The recoil ejection of SiF from the surface of hydrogen-terminated silicon (100)-(2×1) with singly capped dimer atoms and 6.8 × 10¹⁴ cm⁻² of fluorine in place of hydrogen (COM kick to SiF along the outward normal, E_recoil = 8.461 eV, 3 Si-Si bonds to slab, group's Si at depth 1.51 Å from topmost atom, A_cell = 1.18 nm², T = 0 K, one run) was studied in r2SCAN molecular dynamics, where its gain in potential energy (at 9.01 fs) equals 0.98 eV, its gain in potential energy (at 18.86 fs) equals 2.92 eV, its gain in potential energy (at 30.74 fs) equals 4.58 eV, its gain in potential energy (at 45.5 fs) equals 5.27 eV, its gain in potential energy (at 61.26 fs) equals 5.58 eV and its gain in potential energy (at 81.16 fs) equals 6.02 eV.

The reaction C4H11O3Si* + H* → Si(nBu)(OH)3 at a full inhibitor layer of butyltrihydroxysilane (bound by Si(nBu)(OH)3 + H* → SiC4H11O2* + H2O; 2.8 per nm²) on amorphous SiO2 with 4.1 OH per nm² (1.45 nm² cell) was studied in ωB97M-V//r2SCAN+rVV10 (remark: r2SCAN+rVV10 missed its lab check on layers' densities and losses; a higher saddle may lie on the way; one patch of a glass that a learned potential made; the saddle covers only part of the step; the slab has a lower form), where its activation barrier equals 1.78 eV.